Simulation summary

When an ordered monolayer of the thiol C8H18S (R-SH → RS* + ½ H2, R = octyl) on Ru(101̄0) (clean surface) (3.49 molecules per nm², 2 per cell) is calculated with r2SCAN+rVV10 on rev-vdW-DF2 geometries (remark: not checked against measurements), the reaction energy per molecule (from the uncoated surface and the gas, negative if favourable) is -3.15 eV and the work function of the uncoated surface is 4.83 eV.
We ran rev-vdW-DF2 on an ordered monolayer of the thiol C12H10S (R-SH → RS* + H*, R = biphenyl-4-yl, H* on a surface anion) on unmodified AlN (101̄0) surface (4.32 molecules per nm², 2 per cell) (remark: not checked against measurements) and found that its reaction energy per molecule (from the uncoated surface and the gas, negative if favourable) is -3.60 eV and its reaction energy per area (from the uncoated surface and the gas, negative if favourable) is -15.6 eV/nm².
We ran rev-vdW-DF2 on an ordered monolayer of the thiol C11H25NS (R-SH → RS* + H*, R = 11-aminoundecyl, H* on a surface anion) on bare m-HfO₂(001) surface (2.53 molecules per nm², 2 per cell) (remark: not checked against measurements; the surface may rebuild to a lower form) and found that its reaction energy per molecule (from the uncoated surface and the gas, negative if favourable) is -2.41 eV and its reaction energy per area (from the uncoated surface and the gas, negative if favourable) is -6.1 eV/nm².
When an ordered monolayer of the carboxylic acid C7H6O2 (R-COOH → RCOO* + H*, R = phenyl, H* on a surface anion) on bare α-Al2O3(1-102) (4.11 molecules per nm², 2 per cell) is calculated with r2SCAN+rVV10 on rev-vdW-DF2 geometries (remark: not checked against measurements), the reaction energy per molecule (from the uncoated surface and the gas, negative if favourable) is -3.57 eV.
We ran r2SCAN+rVV10 on rev-vdW-DF2 geometries on an ordered monolayer of the thiol C2H6S (R-SH → RS* + ½ H2, R = ethyl) on unmodified RuAl (110) surface (3.19 molecules per nm², 2 per cell) (remark: not checked against measurements; r2SCAN+rVV10's magnetism here may be an artefact) and found that its reaction energy per molecule (from the uncoated surface and the gas, negative if favourable) is -2.26 eV and its work function of the uncoated surface is 4.82 eV.
We ran optB88-vdW on rev-vdW-DF2 geometries on an ordered monolayer of the carboxylic acid C7HF5O2 (R-COOH → RCOO* + ½ H2, R = pentafluorophenyl) on bare Au(111) (2.75 molecules per nm², 1 per cell) (remark: not checked against measurements; without the herringbone reconstruction) and found that its reaction energy per molecule (from the uncoated surface and the gas, negative if favourable) is -0.23 eV.
We ran r2SCAN+rVV10 on rev-vdW-DF2 geometries on an ordered monolayer of the phosphonic acid C10H6F17O3P (R-PO(OH)2 → RPO3H* + H*, R = 1H,1H,2H,2H-perfluorodecyl, H* on a surface anion) on unmodified GaN (101̄0) surface (2.03 molecules per nm², 1 per cell) (remark: not checked against measurements; protons moved, so the layer isn't quite the equation's product) and found that its reaction energy per molecule (from the uncoated surface and the gas, negative if favourable) is -6.37 eV.
When an ordered monolayer of the thiol C10H5F17S (R-SH → RS* + H*, R = 1H,1H,2H,2H-perfluorodecyl, H* on a surface anion) on clean rutile SnO₂(110) slab (2.33 molecules per nm², 1 per cell) is calculated with r2SCAN+rVV10 on rev-vdW-DF2 geometries (remark: not checked against measurements; sensitive to the slab's thickness), the reaction energy per molecule (from the uncoated surface and the gas, negative if favourable) is -2.90 eV.